monoclinic HfO2 (P21/c), Be on Hf's site, net spin 1 μB at charge -1 and 0 μB at charge -2 by HSE06 (remark: it has rearranged away from the named sites; one charge is never the lowest (negative U); from an extrapolated curve; such barriers missed their lab check, and real ones can be far lower) => E$_{b}$ (Marcus), electron capture, q = -1 2.27 eV
diamond cubic Si (Fd-3m), B on Si's site next to interstitial Ni, net spin 1 μB at charge 0 and 0 μB at charge -1 by r²SCAN (remark: other motions may carry the capture; the carrier changes its orbital on the way; one vibration describes it poorly; from an extrapolated curve; such barriers missed their lab check, and real ones can be far lower) => E$_{b}$ (Marcus), electron capture, q = 0 0.35 eV
4H-SiC (P6$_{3}$mc, no. 186), iron in an interstitial position, net spin 3 μB at charge +1 and 2 μB at charge 0, in a metastable form at charge 0 by r²SCAN (remark: such barriers missed their lab check, and real ones can be far lower) => Marcus hole-capture barrier, q = 0 0.63 eV
alpha-quartz SiO2 (P3221), B on Si's site, net spin 1 μB at charge 0 and 0 μB at charge -1 by DD-r2SCAN (remark: one vibration describes it poorly; the carrier changes its orbital on the way; such barriers missed their lab check, and real ones can be far lower) => E$_{b}$ (Marcus), electron capture, q = 0 2.15 eV, Marcus hole-capture barrier, q = -1 0.25 eV
beta-Si$_{3}$N$_{4}$ (P6$_{3}$/m, no. 176), gold incorporated on the silicon sublattice, net spin 1 μB at charge 0 and 0 μB at charge -1 by DD-r2SCAN (remark: the spin is unsure; such barriers missed their lab check, and real ones can be far lower) => Marcus hole-capture barrier, q = -1 0.50 eV